Calculated properties

We ran DFT-PBEsol on the (100) surface of Zr2WSi2 (P4/mbm) (13.3 Å film) and found that its work function is 3.96 eV.
We ran DFT-r2SCAN on a (001)-oriented Pd₁₂W surface (Im-3) (3.7-Å-thick slab) and found that its work function is 4.64 eV.
When a (010)-oriented Al₅HfRh₆ surface (Cmmm) (12.6-Å-thick slab) is calculated with DFT-r2SCAN, the work function is 4.95 eV.
When a (11-20)-oriented PtSeTe surface (P3m1) (9.9-Å-thick slab) is calculated with DFT (LDA), the work function is 5.04 eV.
We ran r2SCAN+SOC on the (100) surface of V4WRu (Cmmm) (4.2 Å film) and found that its work function is 4.64 eV.
When the (11-20) surface of Ti4SnC2Se (P-6m2) (4.8 Å film) is calculated with DFT-PBEsol, the work function is 3.80 eV.
We ran HSE12s on the (11-20) surface of BaMgPdAl (R3m) (8.9 Å film) and found that its work function is 2.89 eV.
We ran DFT-r2SCAN on a (010)-oriented Al₂Cu surface (P2₁/m) (5.6-Å-thick slab) and found that its work function is 4.33 eV.
When a (10-10)-oriented Al₃NiY₃Zn₂ surface (P-62m) (12.0-Å-thick slab) is calculated with BLYP, the work function is 2.07 eV.
When the (010) surface of Rh6NiAl5 (Cmmm) (12.6 Å film) is calculated with DFT-HSE06 (remark: doubtful), the work function is 4.71 eV.
When a (110)-oriented AuCu₄ surface (I4/m) (16.5-Å-thick slab) is calculated with HISS, the work function is 4.16 eV.
We ran MS1 on a (100)-oriented CuPt₂ surface (Cmcm) (7.5-Å-thick slab) and found that its work function is 5.23 eV.
We ran DFT-PBEsol on a (110)-oriented PPd₈Si₂ surface (C2/m) (7.7-Å-thick slab) and found that its work function is 4.63 eV.
When a (100)-oriented BaCaOSb₂Sr₂ surface (I4mm) (12.3-Å-thick slab) is calculated with DFT-PBEsol, the work function is 2.87 eV.
We ran DFT-PBEsol on a (10-10)-oriented AlTi₂ surface (P-62m) (8.7-Å-thick slab) and found that its work function is 3.45 eV.
When a (0001)-oriented Nb₄W₃ surface (R-3m) (19.4-Å-thick slab) is calculated with WC, the work function is 3.69 eV.
When a slab model of the (100) surface of AuBaBi₂Pt (thickness t ≈ 10 Å (ordered-cell indices), Sb substitution at the outermost Bi sites) is calculated with DFT-HSE06, the work function is 3.78 eV.
When the (110) surface of ScPt2Zn (P4/mmm) (7.0 Å film) is calculated with vdW-DF, the work function is 4.15 eV.
We ran BEEF-vdW on the (11-20) surface of MgYAu4Zn2 (R-3m) (6.7 Å film) and found that its work function is 4.32 eV.
When a (110)-oriented Pt₃V₂Zn surface (P4/mmm) (3.8-Å-thick slab) is calculated with BLYP, the work function is 4.25 eV.
We ran DFT-HSE06 on a (10-10)-oriented NiPd₂Te₆ surface (P-31m) (11.9-Å-thick slab) and found that its work function is 4.71 eV.
When the (001) surface of B19 MoRh (Pmma) (4.8 Å film) is calculated with HISS, the work function is 4.95 eV.
We ran r2SCAN+rVV10 on a (100)-oriented AuBa₂ surface (I4/mcm) (15.7-Å-thick slab) and found that its work function is 2.34 eV.
We ran AM05 on a (001)-oriented VW surface (Fd-3m) (12.2-Å-thick slab) and found that its work function is 3.11 eV.